Calculated properties

Q: What does scalar-relativistic r²SCAN give for an isolated pair of neutral N and Sb atoms (lowest electronic state found, positive if the Sb end is positive)?
A: The dipole moment (1.6 Å apart) is 3.37 D and the dipole moment (1.8 Å apart) is 3.61 D.

Task: estimate the PBE0-D3(BJ) result for gaseous BHBr2.
Answer: dipole moment 0.33 D, HOMO energy -8.51 eV, calculated HOMO-LUMO gap 6.48 eV, zero-point energy 36.2 kJ/mol and standard entropy at 298 K 291 J/(mol K)

Q: What does rev-vdW-DF2 give for gaseous Rh(hfac)3 (from the crystal with space group P21/c, 4 formula units per primitive cell, hypothetical packing copied from the Cr analogue)?
A: The dipole moment is 0.01 D and the mean Rh-O bond length is 1.997 Å.

Q: What does ωB97X-D3(BJ) give for gaseous Hf(OSiH2OSiH2OCH3)(CH3O)2Cp?
A: The dipole moment is 2.10 D.

Task: estimate the ωB97X-D3(BJ) result for gaseous AlH(SiH2CH3)(CH3).
Answer: dipole moment 1.37 D

Q: What does PBE0-D3(BJ) give for gaseous CaCl2?
A: The dipole moment is 0.00 D, the HOMO energy is -8.35 eV, the calculated HOMO-LUMO gap is 6.22 eV, the zero-point energy is 4.4 kJ/mol, the standard entropy at 298 K is 289 J/(mol K) and the harmonic wavenumber of the strongest infrared band is 423 cm-1.

Q: What does scalar-relativistic r²SCAN give for an isolated pair of neutral Ni and Ru atoms (lowest electronic state found, positive if the Ru end is positive)?
A: The dipole moment (0.3 Å apart) is -1.09 D, the dipole moment (0.35 Å apart) is 1.53 D, the dipole moment (0.4 Å apart) is 2.11 D, the dipole moment (0.45 Å apart) is 2.27 D, the dipole moment (0.5 Å apart) is 3.54 D and the dipole moment (0.6 Å apart) is 2.36 D.

Q: What does scalar-relativistic r²SCAN give for an isolated neutral Mn–Ru atom pair (lowest-energy state found, μ > 0 for Ru(δ+) polarity)?
A: The dipole moment (1.2 Å apart) is -0.25 D, the dipole moment (1.3 Å apart) is -0.22 D, the dipole moment (1.4 Å apart) is -0.29 D, the dipole moment (1.5 Å apart) is -0.11 D, the dipole moment (1.6 Å apart) is 0.36 D and the dipole moment (1.8 Å apart) is 0.33 D.

Task: estimate the scalar-relativistic r²SCAN result for an isolated neutral Cr–Co atom pair (lowest-energy state found, μ > 0 for Co(δ+) polarity).
Answer: dipole moment (0.5 Å apart) -1.58 D, dipole moment (0.6 Å apart) -0.59 D, dipole moment (0.7 Å apart) -2.11 D, dipole moment (0.8 Å apart) -1.58 D, dipole moment (0.9 Å apart) -2.09 D and dipole moment (1 Å apart) -2.05 D

Task: estimate the scalar-relativistic r²SCAN result for an isolated neutral S–Cd atom pair (lowest-energy state found, μ > 0 for Cd(δ+) polarity).
Answer: dipole moment (2 Å apart) 5.28 D and dipole moment (2.2 Å apart) 5.83 D

Q: What does PBE0-D3(BJ) give for gaseous CoI2 (remark: spin-orbit coupling is treated only roughly)?
A: The dipole moment is 0.00 D, the HOMO energy is -7.90 eV, the calculated HOMO-LUMO gap is 4.06 eV, the zero-point energy is 3.6 kJ/mol and the standard entropy at 298 K is 321 J/(mol K).

Task: estimate the ωB97M-V without VV10//ωB97X-D3(BJ) result for gaseous ZnCl2(PMe3) (name: dichloro(trimethylphosphine)zinc).
Answer: dipole moment 8.22 D